{"formula": "O6PdSe2Sr", "sg": "C2/c", "xc": "r²SCAN", "volume [Å³/atom]": 15.9}
{"formula": "CaGeSi", "sg": "R-3m", "xc": "r²SCAN", "volume [Å³/atom]": 22.4}
{"formula": "C10H15ClN4O4", "sg": "P21", "xc": "r2SCAN+rVV10", "volume [Å³/atom]": 8.7}
{"formula": "InN2SbTi4", "sg": "P-6m2", "xc": "r²SCAN", "volume [Å³/atom]": 14.5}
{"formula": "AgF6Fr3", "sg": "C2/m", "xc": "r²SCAN", "volume [Å³/atom]": 23.4}
{"formula": "AgAu5", "sg": "P-62m", "xc": "r²SCAN", "volume [Å³/atom]": 17.5}
{"formula": "B2Ir3Tb", "sg": "P6/mmm", "xc": "r²SCAN", "volume [Å³/atom]": 13.4}
{"formula": "CoCsHO10P3", "sg": "C2", "xc": "r2SCAN+U", "volume [Å³/atom]": 14.6}